Crystal, Space group, Case, Method, Remark, Heat of formation [eV atom⁻¹]
CaRhNiSi2, "I-4m2, tetragonal", -, LDA, doubtful: it includes the strain energy of another functional's geometry, -0.84
Zr2Sn3S7Se3, "Cm, monoclinic", -, MACE-MPA-0+D3(BJ) (machine-learned potential), -, -0.91
Mg2Pd3Sn, P-3m1, -, BEEF-vdW, doubtful: it includes the strain energy of another functional's geometry, -0.67
WMo2Cr, "F-43m, cubic", -, MACE-MPA-0 (machine-learned potential), -, 0.06
TiNiGe2, P4/nmm, -, r2SCAN, -, -0.44
ordered Cd0.5Hg0.5Te, "P3m1, trigonal", -, r2SCAN, -, -0.37
Sr4Pb4S4TeSe3, R3m, -, PBEsol, -, -1.28
Ca4CdAu3Zn8, "Cm, monoclinic", -, PBEsol, -, -0.39
TaW5Mo, "Fmm2, orthorhombic", -, r²SCAN+SOC, doubtful: it includes the strain energy of another functional's geometry, -0.03
Fe3B2, "P4/mbm, tetragonal", -, HSE06, doubtful: it includes the strain energy of another functional's geometry, -0.15
La2AuGe, Fm-3m, -, PBEsol, -, -0.74
Zr2TaSe6, "R-3, rhombohedral", "isolated sheet, 1 layer thick", HSE06+D3(BJ), doubtful: it includes the strain energy of another functional's geometry, -1.11